Relaxed structures from a DFT study of the aqueous cleavage of the Ge-Ge bond of Ge(OH)-Ge at a corner of a ten-atom cage cut from germanium and capped with H, as on a (111) face (a cluster model of germanium) by F⁻; 3 further explicit waters

They can include metastable forms and fragments. Learned potentials proposed many of the starting structures.

The reactants' complex (1 F, 10 Ge, 22 H and 4 O atoms, charge -1, singlet), relaxed in B3LYP-D4 in a continuum of water:
37
pbc="F F F"
O -0.25 2.873 0.586
Ge 0.033 1.186 -0.098
Ge 2.3 1.24 -1.008
Ge 2.816 -0.95 -1.959
Ge 1.223 -1.455 -3.739
Ge -1.047 -1.48 -2.841
Ge -1.206 -3.171 -1.088
Ge 0.383 -2.681 0.699
Ge 2.645 -2.655 -0.221
Ge -0.114 -0.497 1.675
Ge -1.565 0.71 -1.892
F -2.261 2.914 2.224
O -0.837 2.265 4.277
O 1.407 3.189 2.801
O -3.997 1.195 1.362
H -1.06 2.893 1.174
H 2.408 2.34 -2.092
H 3.308 1.601 0.109
H 4.257 -0.933 -2.538
H 1.337 -0.406 -4.873
H 1.556 -2.831 -4.367
H -2.057 -1.803 -3.976
H -2.648 -3.216 -0.523
H -0.914 -4.572 -1.682
H 0.281 -3.774 1.797
H 2.991 -4.044 -0.814
H 3.676 -2.378 0.902
H 0.905 -0.174 2.795
H -1.518 -0.501 2.324
H -1.484 1.813 -2.977
H -3.022 0.722 -1.362
H -0.781 1.298 4.277
H -1.425 2.488 3.498
H 0.731 2.866 3.435
H 0.929 3.129 1.942
H -3.323 1.854 1.69
H -3.678 0.943 0.482

The products' complex (1 F, 10 Ge, 22 H and 4 O atoms, charge -1, singlet), relaxed in B3LYP-D4 in a continuum of water:
37
pbc="F F F"
O -0.808 0.878 2.953
Ge 0.381 0.854 1.662
Ge -0.131 2.458 -0.133
Ge 1.119 1.998 -2.182
Ge 3.126 0.717 -1.647
Ge 2.542 -1.517 -0.859
Ge 1.199 -2.665 -2.539
Ge -0.855 -1.422 -2.97
Ge -0.28 0.804 -3.786
Ge -2.265 -1.269 -0.99
Ge 1.264 -1.397 1.22
F 1.877 1.648 2.413
O 0.089 0.368 5.384
O -2.254 -1.356 3.042
O -2.702 2.682 2.646
H -3.665 -0.732 -1.367
H -1.655 2.465 -0.398
H 0.239 3.862 0.41
H 1.537 3.357 -2.806
H 4.03 0.608 -2.9
H 3.947 1.463 -0.565
H 3.841 -2.324 -0.597
H 1.995 -2.806 -3.861
H 0.866 -4.099 -2.057
H -1.673 -2.163 -4.062
H -1.563 1.625 -4.065
H 0.471 0.674 -5.135
H -1.662 -0.311 0.05
H -2.449 -2.646 -0.316
H 0.1 -2.413 1.19
H 2.158 -1.768 2.43
H -0.266 -0.507 5.598
H -0.242 0.554 4.452
H -1.876 -1.92 2.351
H -1.707 -0.516 2.993
H -2.76 2.818 1.689
H -1.968 1.998 2.754

An intermediate (1 F, 10 Ge, 22 H and 4 O atoms, charge -1, singlet), relaxed in B3LYP-D4 in a continuum of water:
37
pbc="F F F"
O 0.375 -3.052 -0.693
Ge -0.602 -1.935 0.363
Ge -2.248 -0.605 -0.882
Ge -2.833 1.416 0.364
Ge -2.447 1.03 2.744
Ge -0.055 0.858 3.206
Ge 1.158 2.773 2.294
Ge 0.872 2.886 -0.139
Ge -1.522 3.318 -0.429
Ge 1.617 0.906 -1.474
Ge 0.77 -1.243 2.272
F -1.705 -3.195 1.15
O 2.239 -1.68 -3.673
O -0.24 -2.849 -3.356
O 3.01 -2.502 -1.109
H 2.068 -2.698 -0.868
H -1.676 -0.286 -2.281
H -3.48 -1.523 -1.078
H -4.35 1.657 0.131
H -3.053 2.199 3.561
H -3.175 -0.259 3.204
H 0.151 0.768 4.744
H 2.655 2.601 2.675
H 0.675 4.039 3.058
H 1.565 4.224 -0.562
H -1.89 3.555 -1.92
H -2.014 4.581 0.331
H 0.695 -0.076 -0.6
H 2.906 0.626 -0.552
H 0.66 -2.391 3.307
H 2.241 -1.167 1.813
H 0.622 -2.409 -3.563
H 2.041 -0.746 -3.454
H 0.074 -3.026 -1.638
H -0.898 -2.137 -3.408
H 2.61 -2.022 -2.824
H 3.183 -1.633 -0.711

A reactant or product on its own (10 Ge, 16 H and 1 O atoms, singlet), relaxed in B3LYP-D4 in a continuum of water:
27
pbc="F F F"
O -2.367 -2.558 2.099
Ge -1.317 -1.378 1.122
Ge 0.951 -1.684 1.972
Ge 2.42 -0.168 0.742
Ge 2.33 -0.697 -1.639
Ge 0.052 -0.423 -2.472
Ge -0.673 1.88 -2.111
Ge -0.597 2.421 0.269
Ge 1.684 2.134 1.089
Ge -2.085 0.917 1.492
Ge -1.434 -1.937 -1.259
H -3.295 -2.496 1.823
H 1.393 -3.155 1.782
H 0.992 -1.381 3.489
H 3.874 -0.337 1.261
H 3.29 0.237 -2.418
H 2.818 -2.147 -1.884
H 0.004 -0.757 -3.987
H 0.247 2.848 -2.898
H -2.108 2.081 -2.66
H -1.051 3.889 0.486
H 1.761 2.498 2.593
H 2.635 3.103 0.343
H -2.073 1.244 3.006
H -3.546 1.074 1.003
H -1.014 -3.411 -1.478
H -2.891 -1.798 -1.764

A reactant or product on its own (1 F, 10 Ge, 17 H and 1 O atoms, singlet), relaxed in B3LYP-D4 in a continuum of water:
29
pbc="F F F"
O 2.902 2.957 -0.344
Ge 1.292 2.267 -0.855
F 0.803 3.453 -2.158
Ge 1.884 0.157 -1.951
Ge 1.839 -1.649 -0.302
Ge -0.131 -3.04 -0.667
Ge -2.167 -1.741 -0.326
Ge -2.359 0.056 -1.957
Ge -2.197 -0.86 1.949
Ge -0.229 0.513 2.388
Ge 1.824 -0.742 1.965
Ge -0.288 2.53 1.006
H 2.798 3.68 0.295
H 3.299 0.362 -2.54
H 0.904 -0.089 -3.115
H 3.123 -2.495 -0.508
H -0.1 -3.629 -2.099
H -0.108 -4.235 0.317
H -3.394 -2.672 -0.517
H -1.275 1.125 -1.748
H -3.736 0.749 -1.839
H -2.221 -0.486 -3.397
H -3.476 -0.02 2.185
H -2.233 -2.035 2.958
H -0.248 0.975 3.869
H 1.935 -1.902 2.984
H 3.054 0.174 2.179
H -1.691 2.824 0.439
H 0.192 3.774 1.789
